Formula; Symmetry; Functional; Remark; Result
monoclinic FeLiAs2O7; #5; r2SCAN+U; -; "average QTAIM atomic volume of Li 3.5 Å^3; average QTAIM atomic volume of Fe 7.5 Å^3; average QTAIM atomic volume of As 7.3 Å^3; average QTAIM atomic volume of O 14.7 Å^3"
cubic Rh6Nb2B; #225; DFT (r2SCAN); -; "450 nm reflectance 66 %; 550 nm reflectance 63 %; 633 nm reflectance 59 %; 650 nm reflectance 58 %"
orthorhombic Ag3N5O6; #36; DFT (r2SCAN); -; electron band mass 2.20 m_e
orthorhombic InMnLaTe3; #63; r2SCAN+rVV10; -; "average QTAIM atomic volume of La 23.3 Å^3; average QTAIM atomic volume of Mn 16.1 Å^3; average QTAIM atomic volume of In 31.0 Å^3; average QTAIM atomic volume of Te 44.5 Å^3"
orthorhombic FeYBaO4; #62; r2SCAN+U; -; incompressibility 140 GPa
monoclinic Al3Zn4Ag2; #12; DFT (r2SCAN); -; C46 -9.7 GPa
monoclinic Na5LiMn2C2O14P2; #6; hybrid DFT (HSE06); -; size of the largest magnetic moment inside any manganese atomic sphere 4.21 Bohr magnetons
cubic Sn6Rh7Zr4; #229; DFT (r2SCAN); -; atomic volume 18.3 Å³ per atom
monoclinic ReH2Br6; #14; hybrid DFT (HSE06); -; calculated energy gap 2.43 eV
rhombohedral YCaAsS; #160; DFT (r2SCAN); -; "4d-projected electron count per Y site in the occupied bands 1.8; 4s-projected electron count per As site in the occupied bands 1.6; occupied As 4s band center relative to the valence band maximum -9.65 eV; 4p-projected electron count per As site in the occupied bands 4.4; occupied As 4p band center relative to the valence band maximum -1.43 eV; 3p-projected electron count per S site in the occupied bands 5.1"
hexagonal Rh3YGe2; #194; DFT (r2SCAN); -; "Drude plasma energy ħΩ_p 5.04 eV; Fermi-surface rms average of vF 6.62 ×10⁵ m/s; product of electrical resistivity ρ and carrier mean free path λ 13.5 ×10⁻¹⁶ Ω m²; minimum plasma frequency 3.87 eV; Drude plasma energy (maximum over directions) 5.54 eV; figure of merit ρλ along the optimal transport axis 11.1 ×10⁻¹⁶ Ω m²"
cubic CoMn2V; #225; DFT (r2SCAN); -; net magnetization 1.22 μB/atom
tetragonal strontium niobium oxynitride; #108; DFT (r2SCAN); -; "electron effective mass mn* (density of states) 1.2 m_e; Nc at 300 K 3.3e+19 cm⁻³; energy distance from the lowest conduction band to the next 1.34 eV; effective mass of holes 0.57 m_e; effective hole mass for density of states calculations 5.9 m_e; effective DOS Nv (T = 300 K) 3.6e+20 cm⁻³"
tetragonal Ga2Pd9Te; #123; DFT (r2SCAN); -; enthalpy of formation -0.37 eV/atom
orthorhombic Cr3BO6; #62; r2SCAN+U; -; "electron mass parallel to the a-axis 12 m_e; electron effective mass along the c axis 37 m_e"
tetragonal BiPd3Sr2Sb4; #115; r2SCAN+rVV10; -; atomic volume 25.6 Å³ per atom
monoclinic V3Zn2O8; #12; r2SCAN+U; -; "dE_g/dP -6.6 meV/GPa; calculated volumetric deformation potential of the energy gap 1.03 eV; calculated rate of change of the minimum vertical gap with the natural logarithm of volume 1.05 eV; d ln M/d ln V 0.45; hydrostatic bulk modulus 156 GPa"
BaNiCuSi; P-3m1; DFT (r2SCAN); -; "magnitude of CQ(Ni) 16.7 MHz; maximum nickel nuclear quadrupole resonance (NQR) frequency 8.36 MHz; EFG Vzz (Cu) 6.97 ×10²¹ V/m²; Cu quadrupolar asymmetry parameter ηQ 0.00; magnitude of CQ(Cu) 37.1 MHz; maximum copper nuclear quadrupole resonance (NQR) frequency 18.5 MHz"
orthorhombic Ir5RuV6; #65; DFT (r2SCAN); -; "shear elastic modulus 115 GPa; tensile modulus 301 GPa; Poisson's ratio ν 0.31; crystallographic density Dx 13.8 g/cm³; hydrostatic bulk modulus 269 GPa; AU 0.66"
monoclinic Np2CeLi3Se6; #12; DFT (r2SCAN); -; "electron mass parallel to the a-axis 0.36 m_e; effective mass of electrons along the ab-plane normal 0.60 m_e; electron m* (∥ b) 0.67 m_e"
trigonal PdCu2Tl3Br8; #164; r2SCAN+rVV10; -; "net magnetization 0.016 T; spin polarisation at the Fermi level -18 %"
Sc2VRu5B2; P4/mbm; DFT (r2SCAN); -; "C_abs/V of a small sphere in water (400–700 nm) 9.0 μm²/μm³; C_abs/V of a small sphere in water (700–1350 nm) 4.8 μm²/μm³"
monoclinic CuCoLa2; #11; DFT (r2SCAN); metallic, and in good metals electrons carry most of the heat; "bulk-to-shear modulus ratio 3.35; longitudinal acoustic velocity 2.92 km s⁻¹; transverse wave speed cT 1.35 km s⁻¹; Debye-averaged speed of sound 1.52 km s⁻¹; Debye temperature θD 157 K; κph,min 0.38 W m-1 K-1"
Mg14MnAl; Amm2; DFT (r2SCAN); -; "Drude plasma energy ħΩ_p 5.01 eV; Fermi-surface rms average of vF 7.16 ×10⁵ m/s; product of electrical resistivity ρ and carrier mean free path λ 15.3 ×10⁻¹⁶ Ω m²; minimum plasma frequency 4.76 eV; Drude plasma energy (maximum over directions) 5.15 eV; figure of merit ρλ along the optimal transport axis 14.4 ×10⁻¹⁶ Ω m²"